Ba4 O6 Ti1 (space group R-3c, #167) by r²SCAN → density 5.99 g/cc, formation energy with respect to competing phases 69 meV/atom, crystal binding energy relative to isolated atoms 5.75 eV atom⁻¹
Ge1 Sc2 Te4 (space group R-3m, #166) by vdW-DF3-opt2 → density 5.56 g/cc, formation energy with respect to competing phases 59 meV/atom
ordered BeSe₀.₅S₀.₅ (space group P-4m2, #115) by r2SCAN+rVV10 → density 3.41 g/cc, formation energy with respect to competing phases 16 meV/atom, crystal binding energy relative to isolated atoms 4.46 eV atom⁻¹
Mg2 N1 Pb1 (space group P6₃/mmc, #194) by r²SCAN → density 6.37 g/cc, formation energy with respect to competing phases 52 meV/atom, crystal binding energy relative to isolated atoms 3.31 eV atom⁻¹, DOS(E_F) 0.31 per eV per atom
C5 Nb1 Ti5 (space group Cm, #8) by r²SCAN → density 5.24 g/cc, formation energy with respect to competing phases -18 meV/atom, crystal binding energy relative to isolated atoms 7.12 eV atom⁻¹, DOS(E_F) 0.31 per eV per atom
alpha-Tl₂Te₂O₅ by r2SCAN+rVV10 → density 7.67 g/cc, formation energy with respect to competing phases -13 meV/atom, crystal binding energy relative to isolated atoms 3.74 eV atom⁻¹
In1 Sn1 Zr1 (space group Cmcm, #63) by r²SCAN → density 7.91 g/cc, formation energy with respect to competing phases 6 meV/atom, crystal binding energy relative to isolated atoms 4.18 eV atom⁻¹, DOS(E_F) 0.46 per eV per atom
Ge5 Te6 (space group R-3m, #166) by rev-vdW-DF2 → density 6.22 g/cc, formation energy with respect to competing phases 16 meV/atom, DOS(E_F) 0.59 per eV per atom